Simulation summary

## Ga₃Al₅N₇P (P3m1, no. 156)
PET-MAD-S 1.6 (machine-learned potential) results
shear modulus (Hill average): 92.26 GPa
Young's modulus (Hill average): 234.6 GPa
elastic constant C11: 294.3 GPa
elastic constant C12: 114.5 GPa
elastic constant C13: 92.75 GPa
elastic constant C33: 350.6 GPa

## In₅NP₂As₂ (R3m, no. 160)
PET-OMAD-S (machine-learned potential) results
shear modulus (Hill average): 27.57 GPa
Young's modulus (Hill average): 72.45 GPa
elastic constant C11: 105.0 GPa
elastic constant C12: 46.10 GPa
elastic constant C13: 39.17 GPa
elastic constant C33: 126.2 GPa

## Cu₇Sn (Fm3̄m, no. 225)
GFN1-xTB (tight binding) results
shear modulus (Hill average): 31.08 GPa
Young's modulus (Hill average): 84.48 GPa
elastic constant C11: 122.5 GPa
elastic constant C12: 88.47 GPa
elastic constant C44: 46.50 GPa
Poisson's ratio (Hill average): 0.359

## ScTaO4 (Cmmm)
SevenNet-0 (machine-learned potential) results
shear modulus (Hill average): 80.99 GPa
Young's modulus (Hill average): 211.0 GPa
Poisson's ratio (Hill average): 0.303
longitudinal speed of sound in a polycrystal: 6.610 km/s
transverse speed of sound in a polycrystal: 3.516 km/s
elastic Debye temperature: 507.4 K

## MgSn₄Te₅ (I4/m, no. 87)
SOGGA results
shear modulus (Hill average): 26.97 GPa
Young's modulus (Hill average): 68.43 GPa
elastic constant C11: 118.0 GPa
elastic constant C12: 26.48 GPa
elastic constant C13: 6.51 GPa
elastic constant C33: 129.2 GPa

## Ti₂CoCu (I4/mmm, no. 139)
PET-OMat-S (machine-learned potential) results
shear modulus (Hill average): 44.64 GPa
Young's modulus (Hill average): 120.1 GPa
elastic constant C11: 187.3 GPa
elastic constant C12: 86.79 GPa
elastic constant C13: 115.8 GPa
elastic constant C33: 153.3 GPa

## Al₃P₂As (C2/c, no. 15)
PET-MAD-S 1.6 (machine-learned potential) results
shear modulus (Hill average): 60.47 GPa
Young's modulus (Hill average): 150.1 GPa
highest zone-centre vibration of the computed cell: 351.7 cm⁻¹
energy relative to the Immm order: -0.135 meV/atom
Poisson's ratio (Hill average): 0.241
longitudinal speed of sound in a polycrystal: 7.043 km/s

## Mo₃Pt₄Co (Cmm2, no. 35), with the lattice vectors of Mo₃Ru₄Co
MACE-MPA-0 (machine-learned potential) results
shear modulus (Hill average): 114.6 GPa
Young's modulus (Hill average): 310.6 GPa
Poisson's ratio (Hill average): 0.355
longitudinal speed of sound in a polycrystal: 5.570 km/s
transverse speed of sound in a polycrystal: 2.640 km/s
elastic Debye temperature: 365.0 K

## NaTlAu₂I₄ (I222, no. 23)
PET-OMAD-S (machine-learned potential) results
remark: doubtful: it relaxed to a cell whose proportions differ from the given one's by over 8%
shear modulus (Hill average): 5.03 GPa
Young's modulus (Hill average): 13.41 GPa
Poisson's ratio (Hill average): 0.333
longitudinal speed of sound in a polycrystal: 1.737 km/s
transverse speed of sound in a polycrystal: 0.870 km/s
elastic Debye temperature: 88.61 K

## CuInGa4Se8 (P-42m)
PBEsol results
shear modulus (Hill average): 22.99 GPa
Young's modulus (Hill average): 58.47 GPa
elastic constant C11: 64.77 GPa
elastic constant C12: 42.05 GPa
elastic constant C13: 28.91 GPa

## Li₂FeO₄ (Cmcm, no. 63)
PET-OMat-S (machine-learned potential) results
remark: not the ground state
shear modulus (Hill average): 22.40 GPa
Young's modulus (Hill average): 58.62 GPa
Poisson's ratio (Hill average): 0.308
longitudinal speed of sound in a polycrystal: 5.272 km/s
transverse speed of sound in a polycrystal: 2.775 km/s
elastic Debye temperature: 416.6 K

## Ru5CuAl6 (Cmmm)
PET-OMat-S (machine-learned potential) results
shear modulus (Hill average): 97.28 GPa
Young's modulus (Hill average): 247.2 GPa
Poisson's ratio (Hill average): 0.271
longitudinal speed of sound in a polycrystal: 6.428 km/s
transverse speed of sound in a polycrystal: 3.605 km/s
elastic Debye temperature: 501.5 K

## Ti3IrPd2Ge2Si (Amm2)
SevenNet-l3i5 (machine-learned potential) results
shear modulus (Hill average): 52.64 GPa
Young's modulus (Hill average): 143.0 GPa
Poisson's ratio (Hill average): 0.358
longitudinal speed of sound in a polycrystal: 5.262 km/s
transverse speed of sound in a polycrystal: 2.472 km/s
elastic Debye temperature: 332.5 K

## KTlIn₂Cl₄ (P2/m, no. 10)
PET-OMat-S (machine-learned potential) results
shear modulus (Hill average): 6.96 GPa
Young's modulus (Hill average): 18.62 GPa
Poisson's ratio (Hill average): 0.338
longitudinal speed of sound in a polycrystal: 2.744 km/s
transverse speed of sound in a polycrystal: 1.358 km/s
elastic Debye temperature: 140.3 K

## TaNb4Ru5 (P2/m)
PET-OMat-S (machine-learned potential) results
shear modulus (Hill average): 79.46 GPa
Young's modulus (Hill average): 213.7 GPa
Poisson's ratio (Hill average): 0.344
longitudinal speed of sound in a polycrystal: 5.541 km/s
transverse speed of sound in a polycrystal: 2.699 km/s
elastic Debye temperature: 357.5 K

## Ag2CuNTe4 (I-4)
PET-MAD-S 1.6 (machine-learned potential) results
remark: doubtful: it relaxed to a cell whose proportions differ from the given one's by over 8%
shear modulus (Hill average): 15.41 GPa
Young's modulus (Hill average): 42.23 GPa
elastic constant C11: 76.00 GPa
elastic constant C12: 53.67 GPa
elastic constant C13: 46.15 GPa
elastic constant C33: 56.41 GPa

## LiHfRh₄Zn₂ (P4/mmm, no. 123)
PET-MAD-S 1.6 (machine-learned potential) results
shear modulus (Hill average): 84.54 GPa
Young's modulus (Hill average): 217.2 GPa
elastic constant C11: 286.9 GPa
elastic constant C12: 89.25 GPa
elastic constant C13: 122.3 GPa
elastic constant C33: 269.6 GPa

## Ni7Pd2 (P-62m)
MACE-MPA-0 (machine-learned potential) results
shear modulus (Hill average): 37.63 GPa
Young's modulus (Hill average): 105.6 GPa
elastic constant C11: 245.5 GPa
elastic constant C12: 180.9 GPa
elastic constant C13: 112.5 GPa
elastic constant C33: 332.8 GPa

## FePt₄PdSb (P4/mmm, no. 123)
SevenNet-0 (machine-learned potential) results
shear modulus (Hill average): 50.82 GPa
Young's modulus (Hill average): 138.3 GPa
elastic constant C11: 224.4 GPa
elastic constant C12: 160.7 GPa
elastic constant C13: 138.9 GPa
elastic constant C33: 183.1 GPa

## Tl₂MnGeTe₄ (I4̄2m, no. 121)
PBEsol results
shear modulus (Hill average): 13.17 GPa
Young's modulus (Hill average): 33.65 GPa
largest spin moment on one atom: 4.171 μB
Poisson's ratio (Hill average): 0.278
longitudinal speed of sound in a polycrystal: 2.405 km/s
transverse speed of sound in a polycrystal: 1.334 km/s

## Pt₂Pb₃Se₃Te₂ (R3̄m, no. 166)
PET-OMat-S (machine-learned potential) results
shear modulus (Hill average): 24.57 GPa
Young's modulus (Hill average): 64.90 GPa
elastic constant C11: 99.50 GPa
elastic constant C12: 38.88 GPa
elastic constant C13: 50.31 GPa
elastic constant C33: 69.34 GPa

## Ga₅Al₃N₄P₄ (R3m, no. 160)
SevenNet-0 (machine-learned potential) results
shear modulus (Hill average): 40.36 GPa
Young's modulus (Hill average): 106.8 GPa
elastic constant C11: 134.9 GPa
elastic constant C12: 62.27 GPa
elastic constant C13: 77.80 GPa
elastic constant C33: 238.7 GPa

## BaSeI (Immm)
PBEsol results
shear modulus (Hill average): 6.85 GPa
Young's modulus (Hill average): 18.43 GPa
Poisson's ratio (Hill average): 0.345
longitudinal speed of sound in a polycrystal: 2.459 km/s
transverse speed of sound in a polycrystal: 1.195 km/s

## Ta2CrMo (P4/mmm)
MACE-MPA-0 (machine-learned potential) results
shear modulus (Hill average): 95.43 GPa
Young's modulus (Hill average): 256.0 GPa
elastic constant C11: 395.2 GPa
elastic constant C12: 257.4 GPa
elastic constant C13: 163.0 GPa
elastic constant C33: 460.7 GPa

## Cu₂GaInO₄ (P3̄m1, no. 164)
PBEsol results
shear modulus (Hill average): 43.60 GPa
Young's modulus (Hill average): 118.9 GPa
elastic constant C11: 187.8 GPa
elastic constant C12: 85.86 GPa
elastic constant C13: 110.6 GPa

## YAl₁₂ (Fm3̄m, no. 225)
PET-MAD-S 1.6 (machine-learned potential) results
shear modulus (Hill average): 30.06 GPa
Young's modulus (Hill average): 75.86 GPa
elastic constant C11: 73.53 GPa
elastic constant C12: 42.92 GPa
elastic constant C44: 47.11 GPa
Poisson's ratio (Hill average): 0.262

## WAsS₅ (C2/c, no. 15)
MACE-MPA-0 (machine-learned potential) results
shear modulus (Hill average): 13.49 GPa
Young's modulus (Hill average): 35.10 GPa
Poisson's ratio (Hill average): 0.301
longitudinal speed of sound in a polycrystal: 3.285 km/s
transverse speed of sound in a polycrystal: 1.753 km/s
elastic Debye temperature: 206.1 K

## Cd3Be2Se4Te (R3m)
PBEsol results
shear modulus (Hill average): 18.42 GPa
Young's modulus (Hill average): 49.59 GPa
elastic constant C11: 71.87 GPa
elastic constant C12: 37.40 GPa
elastic constant C13: 40.20 GPa
elastic constant C33: 117.9 GPa

## Pt₂PdNi₃ (P3m1, no. 156)
EAM (force field) results
shear modulus (Hill average): 56.82 GPa
Young's modulus (Hill average): 154.2 GPa
elastic constant C11: 269.2 GPa
elastic constant C12: 144.5 GPa
elastic constant C13: 126.1 GPa
elastic constant C33: 281.0 GPa

## TiCo₂PtSi₅ (P3m1, no. 156)
PET-OMat-S (machine-learned potential) results
shear modulus (Hill average): 54.95 GPa
Young's modulus (Hill average): 148.1 GPa
elastic constant C11: 228.4 GPa
elastic constant C12: 120.2 GPa
elastic constant C13: 132.8 GPa
elastic constant C33: 235.2 GPa

## Mn₅Co₆Si (Immm, no. 71)
MACE-MPA-0 (machine-learned potential) results
shear modulus (Hill average): 102.4 GPa
Young's modulus (Hill average): 257.2 GPa
Poisson's ratio (Hill average): 0.256
longitudinal speed of sound in a polycrystal: 6.312 km/s
transverse speed of sound in a polycrystal: 3.617 km/s
elastic Debye temperature: 528.5 K

## Ti2FePtNi4Pd4 (P1)
PET-OMat-S (machine-learned potential) results
shear modulus (Hill average): 82.18 GPa
Young's modulus (Hill average): 214.2 GPa
Poisson's ratio (Hill average): 0.303
longitudinal speed of sound in a polycrystal: 5.320 km/s
transverse speed of sound in a polycrystal: 2.828 km/s
elastic Debye temperature: 394.5 K